bare Cu(111) surface, HfCl4 adsorbed on a full inhibitor layer of 2,2,6,6-tetramethyl-3,5-heptanedione (enol) (bound by Hthd → C11H19O2* + ½ H2; 1.3 per nm²), in-plane cell area 1.48 nm² / r²SCAN+rVV10 (remark: the inhibitors move aside, over an unknown barrier) / d(Cl_ads–Cu_surf), shortest 3.51 angstrom / z(Hf, precursor) − z(top heavy atom, undisturbed layer) 0.4 angstrom / total Bader charge of the adsorbed molecule -0.03 e